Simulation summary

[transition-state theory on r²SCAN+rVV10] clean TiN(100), reaction [C4H9S]* + Mo(MeCp)(CO)2(NO) → [C4H9S]Mo(MeCp)(CO)(NO)* + CO (Mo(MeCp)(CO)2(NO) = dicarbonyl(methylcyclopentadienyl)(nitrosyl)molybdenum) at a full inhibitor layer of butanethiol (bound by BuSH → C4H9S* + ½ H2; 5.6 per nm²), 1.78 nm² surface unit cell, gas-phase pressure of 10 Pa (remark: not checked against measurements; from a constrained structure, not a true saddle; the reference layer relaxed to a lower form; with estimated vibrations): log10 of the reactive sticking coefficient at 250 °C = -44.2
[transition-state theory on optB88-vdW//r²SCAN+rVV10] hydroxylated hexagonal La2O3(0001) slab with a surface OH concentration of 10.0 nm⁻², reaction OH* + BuSH → SBu* + H2O (BuSH = butanethiol), 1.20 nm² surface unit cell, gas-phase pressure of 10 Pa (remark: r2SCAN+rVV10 missed its lab check on sticking probabilities; an upper limit; no saddle was found; the slab has a lower form; the surface has many forms, and lower ones may exist): log10 of the reactive sticking coefficient at 250 °C = -0.2
[transition-state theory on rev-vdW-DF2//r²SCAN+rVV10] W(110) (clean surface), reaction MoO2Cl2 → MoO2Cl* + Cl* at a full inhibitor layer of butanethiol (bound by BuSH → C4H9* + S* + ½ H2; 2.7 per nm²), less one molecule per cell,, 1.48 nm² surface unit cell, gas-phase pressure of 10 Pa (remark: not checked against measurements; an upper limit; with estimated vibrations): log10 of the reactive sticking coefficient at 400 °C = 0.0
[transition-state theory on r²SCAN+rVV10] Mo(110) (clean surface), reaction MoO2(acac)2 → C10H13MoO6* + H* (by C-H scission; MoO2(acac)2 = bis(acetylacetonato)dioxomolybdenum) at a full inhibitor layer of bis(dimethylamino)dimethylsilane (bound by SiMe2(NMe2)2 → SiC6H17N2* + ½ H2; 2.0 per nm²), 1.54 nm² surface unit cell, gas-phase pressure of 10 Pa (remark: not checked against measurements; the inhibitors move aside, over an unknown barrier; with estimated vibrations): log10 of the reactive sticking coefficient at 250 °C = -6.3
[transition-state theory with Eckart tunneling on ωB97M-V//ωB97X-D3(BJ)] gas-phase silylation reaction Ti(CH3)Cl3 + SiH4 → Ti(SiH3)(CH3)Cl2 + HCl (remark: not checked against measurements): log10 P_rxn (per collision, T = 100 °C, high-pressure limit) = -30.8, log10 P_rxn (per collision, T = 200 °C, high-pressure limit) = -25.0, log10 P_rxn (per collision, T = 300 °C, high-pressure limit) = -21.3, log10 P_rxn (per collision, T = 400 °C, high-pressure limit) = -18.6
[transition-state theory with Eckart tunneling on ωB97M-V//ωB97X-D3(BJ)] gas-phase silylation Ru(Me-amd)2(CO)2 + SiH4 → Ru(Me-amd)(SiH3)(CO)2 + HMe-amd, HMe-amd: N,N'-dimethylacetamidine, Me-amd: N,N'-dimethylacetamidinate (remark: not checked against measurements): log10 P_rxn (per collision, T = 100 °C, high-pressure limit) = -13.8, log10 P_rxn (per collision, T = 200 °C, high-pressure limit) = -12.0, log10 P_rxn (per collision, T = 300 °C, high-pressure limit) = -10.7, log10 P_rxn (per collision, T = 400 °C, high-pressure limit) = -9.8
[transition-state theory on HSE06-D3(BJ)//r²SCAN+rVV10] amorphous Si2N2O with surface coverages of 1.7 nm⁻² for NH2, 3.4 nm⁻² for OH and 3.4 nm⁻² for NH, reaction O-H* + Hf(NMe2)4 → O-Hf(NMe2)3* + HNMe2 (with further changes of bonds; Hf(NMe2)4 = tetrakis(dimethylamido)hafnium), 1.18 nm² surface unit cell, gas-phase pressure of 10 Pa (remark: r2SCAN+rVV10 missed its lab check on sticking probabilities; its edge-sharing tetrahedra may be unusually reactive; one patch of a glass that a learned potential made; the slab has a lower form; with estimated vibrations): log10 of the reactive sticking coefficient at 250 °C = -1.5
[transition-state theory on optB88-vdW//r²SCAN+rVV10] Ru(0001) (clean surface), reaction Hf(NO3)4 → HfN4O12* (with its ring open) at a full inhibitor layer of butanethiol (bound by BuSH → C4H9S* + ½ H2; 5.7 per nm²), 1.57 nm² surface unit cell, gas-phase pressure of 10 Pa (remark: not checked against measurements; an unconfirmed saddle; the inhibitors move aside, over an unknown barrier; with estimated vibrations): log10 of the reactive sticking coefficient at 250 °C = -22.4
[transition-state theory with Eckart tunneling on ωB97M-V//ωB97X-D3(BJ)] the gas-phase reaction WF6 + HOSiH2OSiH2OH → W(OSiH2OSiH2OH)F5 + HF, path: proton relay through the neighboring OH; second reactant: a molecular model of a pair of neighbouring silanols; surface modeled: silica (remark: not checked against measurements; the direct proton transfer may be lower): log10 P_rxn (per collision, T = 100 °C, high-pressure limit) = -14.5, log10 P_rxn (per collision, T = 200 °C, high-pressure limit) = -13.1, log10 P_rxn (per collision, T = 300 °C, high-pressure limit) = -12.1, log10 P_rxn (per collision, T = 400 °C, high-pressure limit) = -11.4
[transition-state theory on HSE06-D3(BJ)//r²SCAN+rVV10] amorphous SiO2 with 4.1 OH per nm², reaction O-H* + Zr(NMe2)4 → O-Zr(NMe2)3* + HNMe2 (with further changes of bonds; Zr(NMe2)4 = tetrakis(dimethylamido)zirconium), 1.45 nm² cell, gas at 10 Pa (remark: r2SCAN+rVV10 missed its lab check on sticking probabilities; an upper limit; no saddle was found; one patch of a glass that a learned potential made; the slab has a lower form): log10 of the reactive sticking coefficient at 250 °C = 0.0
[transition-state theory with Eckart tunneling on ωB97M-V//ωB97X-D3(BJ)] gas-phase oxidative addition Rh(hfac)(CO)2 + SiH4 → RhH(SiH3)(hfac)(CO)2, hfac: hexafluoroacetylacetonate (remark: this method missed its lab check on rates; may be far slower at low pressure): log10 P_rxn (per collision, T = 100 °C, high-pressure limit) = -10.9, log10 P_rxn (per collision, T = 200 °C, high-pressure limit) = -9.4, log10 P_rxn (per collision, T = 300 °C, high-pressure limit) = -8.4, log10 P_rxn (per collision, T = 400 °C, high-pressure limit) = -7.6
[transition-state theory on ωB97M-V//r²SCAN+rVV10] amorphous Si3N4 surface with 4.3 NH2 nm⁻² and 4.3 NH nm⁻², reaction N-H* + SiH2I2 → N-SiH2I* + HI, 1.16 nm² surface unit cell, gas-phase pressure of 10 Pa (remark: r2SCAN+rVV10 missed its lab check on sticking probabilities; its edge-sharing tetrahedra may be unusually reactive; one patch of a glass that a learned potential made; the slab has a lower form): log10 of the reactive sticking coefficient at 250 °C = -1.3
[transition-state theory with Eckart tunneling on ωB97M-V//ωB97X-D3(BJ)] gas-phase reaction of Pt(PF3)3 with H2 giving the oxidative-addition product PtH2(PF3)3 (remark: this method missed its lab check on rates; part of the path wasn't followed, so the barrier may be higher; may be far slower at low pressure): log10 P_rxn (per collision, T = 100 °C, high-pressure limit) = -5.4, log10 P_rxn (per collision, T = 200 °C, high-pressure limit) = -4.8, log10 P_rxn (per collision, T = 300 °C, high-pressure limit) = -4.4, log10 P_rxn (per collision, T = 400 °C, high-pressure limit) = -4.1
[transition-state theory with Eckart tunneling on ωB97M-V//ωB97X-D3(BJ)] gas-phase conversion of TaI5 to Ta(NH2NH)I4 via protonolysis by N2H4 with release of HI (remark: this method missed its lab check on rates; overstated, as the saddle lies below the reactants): log10 P_rxn (per collision, T = 100 °C, high-pressure limit) = -0.5, log10 P_rxn (per collision, T = 200 °C, high-pressure limit) = -1.6, log10 P_rxn (per collision, T = 300 °C, high-pressure limit) = -2.5, log10 P_rxn (per collision, T = 400 °C, high-pressure limit) = -3.1
[transition-state theory with Eckart tunneling on ωB97M-V//ωB97X-D3(BJ)] gas-phase protolysis Ti(N(CH3)2)4 + N2H4 → Ti(N(CH3)2)3(NH2NH) + HN(CH3)2 (remark: this method missed its lab check on rates): log10 P_rxn (per collision, T = 100 °C, high-pressure limit) = -11.5, log10 P_rxn (per collision, T = 200 °C, high-pressure limit) = -10.5, log10 P_rxn (per collision, T = 300 °C, high-pressure limit) = -9.7, log10 P_rxn (per collision, T = 400 °C, high-pressure limit) = -9.2